DFT results

Al₂O₃(0001) [R-3c]/Bi₂Se₃(0001) [R-3m] interface
functional: r²SCAN+rVV10
work of interfacial separation: 0.397 J/m²
d_min (film–substrate): 2.73 Å
interface dipole Δ: 0.396 eV

F-43m CdTe(111)A on Pnma SnSe(100), fit 2
functional: r²SCAN+rVV10
work of interfacial separation: 0.391 J/m²
d_min (film–substrate): 2.99 Å
interface dipole Δ: 0.242 eV

BaMoO₄(101) [I4₁/a]/GeO₂(100) [P4₂/mnm] interface
functional: r²SCAN+rVV10
work of interfacial separation: 0.229 J/m²
d_min (film–substrate): 2.84 Å
interface dipole Δ: -0.120 eV

Pt(111) [Fm-3m]/ZnS(0001)A [P6₃mc] [4H polytype] interface
functional: r²SCAN+rVV10
remark: this method failed a lab check: work of separation
work of interfacial separation: 2.24 J/m²

Pm-3m CsPbBr3(110) on Fm-3m PbS(110), fit 2
functional: r²SCAN+rVV10
work of interfacial separation: 0.403 J/m²
d_min (film–substrate): 2.88 Å
interface dipole Δ: 0.596 eV

Fm-3m NaF(100) on Fm-3m SrF2(110)
functional: r²SCAN+rVV10
work of interfacial separation: 0.462 J/m²
d_min (film–substrate): 2.45 Å
interface dipole Δ: 0.0839 eV

RbCaF₃(100) [Pm-3m]/B₂O₃(01-11) [P3₁21] interface
functional: r²SCAN+rVV10
work of interfacial separation: 0.855 J/m²
d_min (film–substrate): 1.44 Å
interface dipole Δ: -1.73 eV

P63/mmc Ru(0001) on I4/mcm TiSb2(110), fit 4
functional: r²SCAN+rVV10
work of interfacial separation: 3.33 J/m²
d_min (film–substrate): 2.46 Å
work function of Ru minus that of TiSb₂: 0.329 eV

4H SiC(11-20)/SrCu₂O₂(100) [I4₁/amd] interface
functional: r²SCAN+rVV10
work of interfacial separation: 2.62 J/m²
d_min (film–substrate): 1.69 Å
interface dipole Δ: 2.71 eV

CaSe(100) [Fm-3m]/Bi₂Al₄O₉(100) [Pbam] interface
functional: r²SCAN+rVV10
work of interfacial separation: 0.165 J/m²
d_min (film–substrate): 3.32 Å
interface dipole Δ: -0.237 eV

CdO(100) [Fm-3m]/SnO₂(100) [P4₂/mnm] interface, fit 3
functional: r²SCAN+rVV10
work of interfacial separation: 1.26 J/m²
d_min (film–substrate): 2.10 Å
interface dipole Δ: -2.09 eV

Fm-3m Cu(111) on I4/mmm PbF4(001)
functional: r²SCAN+rVV10
remark: this method failed a lab check: work of separation
work of interfacial separation: 2.84 J/m²

Fm-3m SrO(100) on P4/mmm Ca3BN3(110)
functional: r²SCAN+rVV10
work of interfacial separation: 0.941 J/m²
d_min (film–substrate): 2.52 Å
interface dipole Δ: -0.953 eV

interface between Nb(110) and N-terminated ε-Fe2N-structured Ta₂N(11−21)
functional: r²SCAN+rVV10
work of separation (WoS): 3.89 J/m²
W_ad (capped at 2γ_metal): 3.89 J/m²
contact angle: 55.2 °
film–substrate separation: 1.32 Å

BaWO₄(001) [I4₁/a]/Ge(100) [Fd-3m] interface
functional: r²SCAN+rVV10
work of interfacial separation: 0.645 J/m²
d_min (film–substrate): 2.01 Å
interface dipole Δ: -1.31 eV

AlGaAs₂(100) [P-4m2] [zincblende (110)]/Mg₂Sn(110) [Fm-3m] interface
functional: r²SCAN+rVV10
work of interfacial separation: 0.822 J/m²
d_min (film–substrate): 2.60 Å
interface dipole Δ: 0.640 eV